Simulation summary

Q: What does r²SCAN give for Pt2ThLu (space group Amm2)?
A: The shortest Lu–Pt distance is 2.89 Å and the shortest Th–Pt distance is 2.89 Å.

Q: What does r²SCAN give for AgIn2Ga (space group P4/mmm)?
A: The shortest Ag–In distance is 3.02 Å and the shortest In–Ga distance is 3.14 Å.

Task: estimate the r²SCAN+rVV10 result for C28H34N8O4Se2 (space group P-1).
Answer: shortest H–N distance 1.03 Å, shortest C–H distance 1.08 Å, shortest C–O distance 1.23 Å, shortest C–N distance 1.29 Å and shortest C–Se distance 1.91 Å

Task: estimate the r²SCAN+rVV10 result for C12H34N2Nd2O26P4 (space group P-1).
Answer: shortest H–O distance 0.97 Å, shortest N–H distance 1.05 Å, shortest H–C distance 1.09 Å, shortest C–O distance 1.24 Å, shortest P–O distance 1.50 Å and shortest Nd–O distance 2.37 Å

Q: What does r²SCAN give for Ga3Ni2La5 (space group Cmcm)?
A: The shortest Ni–Ga distance is 2.47 Å, the shortest La–Ni distance is 2.69 Å and the shortest La–Ga distance is 3.17 Å.

Task: estimate the r²SCAN result for NiCuBi2 (space group P-3m1).
Answer: shortest Ni–Cu distance 2.61 Å and shortest Ni–Bi distance 2.73 Å

Task: estimate the r²SCAN result for AlCaGe2 (space group P-3m1).
Answer: shortest Al–Ge distance 2.51 Å, NN Ge–Ge separation 2.59 Å and shortest Ca–Ge distance 3.03 Å

Q: What does r²SCAN+rVV10 give for C20H13Cl2N3 (space group P-1)?
A: The shortest C–H distance is 1.08 Å, the shortest C–N distance is 1.33 Å, the NN N–N separation is 1.35 Å, the NN C–C separation is 1.39 Å and the shortest C–Cl distance is 1.74 Å.